formula & space group & system & functional & remark & result \\
\hline
interstitially incorporated Al in amorphous TeO2 & - & lowest-energy site per supercell, averaged over supercells & PBEsol on r²SCAN geometries & not checked against measurements; a learned potential made the glass; a charge between them is left out, as it didn't stay on the guest & transition level above valence band (+3/+1) 1.60 eV \\
o-hafnium oxide & No. 29 & La atom occupying a Hf lattice site & HSE & less sure for a partly filled d or f shell; the host's gap may be too narrow; not checked against measurements & transition level above valence band (0/-1) 0.75 eV; transition level below conduction band (0/-1) 5.33 eV \\
a vacancy of Bi in free-standing monolayer BiOCl & - & - & r²SCAN+rVV10 & a carrier spreads over the cell; such values missed their lab check & transition level above valence band (-1/-2) 0.88 eV; transition level below conduction band (-1/-2) 2.31 eV; transition level relative to the vacuum level (-1/-2) -6.83 eV \\
OH on Se's site in free-standing monolayer 1T-PtSe2 & - & - & rev-vdW-DF2 & its spin or shape changed in this method; such values missed their lab check & transition level above valence band (+1/0) 0.60 eV; transition level below conduction band (+1/0) 0.71 eV; transition level relative to the vacuum level (+1/0) -5.26 eV; transition level above valence band (0/-1) 1.22 eV; transition level below conduction band (0/-1) 0.08 eV; transition level relative to the vacuum level (0/-1) -4.64 eV \\
beta-silicon nitride & No. 176 & Pd atom occupying a Si lattice site & r²SCAN with HSE06 band edges & less sure for a partly filled d or f shell; an unsure finite-size correction; the host's gap may be too narrow & transition level above valence band (-2/-3) 4.05 eV; transition level below conduction band (-2/-3) 1.72 eV; transition level above valence band (-3/-4) 4.57 eV; transition level below conduction band (-3/-4) 1.20 eV \\
interstitially incorporated Ga in amorphous Si4O5N2 & - & lowest-energy site per supercell, averaged over supercells & r²SCAN+rVV10 on r²SCAN geometries & not checked against measurements; a learned potential made the glass; charge or spin leaves the guest in some cells & transition level above valence band (+2/+1) 0.28 eV \\
Si2CN4 & Aea2 & interstitial As & r²SCAN with HSE06 band edges & a lower state may be missing; an unsure finite-size correction; the carriers may be the host's own; a charge may not be stable; the host's gap may be too narrow & transition level above valence band (-2/-3) 5.04 eV; transition level below conduction band (-2/-3) 0.74 eV \\
Ge on Mo's site in free-standing monolayer 2H-MoSe2 & - & - & HSE & such values missed their lab check & transition level above valence band (-1/-2) 1.85 eV; transition level below conduction band (-1/-2) 0.12 eV; transition level relative to the vacuum level (-1/-2) -3.87 eV \\